Computed values

Calculations on Pd3Zn (space group I4/mmm) with DFT (r2SCAN) yield a plasma frequency of 4.42 eV, a rms Fermi velocity of 3.37 ×10⁵ m/s, a resistivity times mean free path of 11.3 ×10⁻¹⁶ Ω m², a lowest plasma frequency of 3.21 eV, a highest plasma frequency of 4.92 eV and a resistivity times mean free path along best axis of 9.42 ×10⁻¹⁶ Ω m².